Calculated properties

When In4Ga3BSb8 (P3m1) is calculated with r2SCAN+rVV10 (remark: doubtful: it includes the strain energy of another functional's geometry), the energy of mixing ΔE$_{mix}$ (reference states: InBSb$_{2}$ and InGaSb$_{2}$, both in space group P3m1) is -1.477 meV per atom.